Within PET-MAD-S 1.6 (machine-learned potential), MgHg3Se2Te2 (Cmm2, #35) is found to have an energy of formation of -0.48 eV/atom.
SrCaSn4O10 (P1) was studied in r²SCAN, where its energy of formation equals -2.20 eV/atom.
Within PET-OMat-S (machine-learned potential), Co3Pb (Cmcm, #63) is found to have an energy of formation of 0.41 eV/atom.
Within LDA, BaPbHf2O6 (Pmm2, #25) (remark: doubtful: it includes the strain energy of another functional's geometry) is found to have an energy of formation of -3.26 eV/atom.
Within HSE06, UGa (P-6m2) (remark: doubtful) is found to have an energy of formation of -0.25 eV/atom.
Within MS1, InGeSb (R3m, #160) is found to have an energy of formation of 0.13 eV/atom.
Cu2TiSeTe2 (Cmc21) was studied in PET-OMat-S (machine-learned potential), where its energy of formation equals -0.40 eV/atom.
Within MACE-MPA-0 (machine-learned potential), SrCaLa2Ag2Se6 (Pm, #6) is found to have an energy of formation of -1.55 eV/atom.
Within PBEsol, Au2In2Sb (P-3m1, #164) is found to have an energy of formation of -0.11 eV/atom.
Pb6Cd2TeSSe6 (I4mm, #107) was studied in r²SCAN, where its energy of formation equals -0.60 eV/atom.
Within mBEEF, CaLaSn4 (F-43m, #216) is found to have an energy of formation of -0.46 eV/atom.
Within r²SCAN, Ti4RhCo3 (P4/mmm, #123) is found to have an energy of formation of -0.53 eV/atom.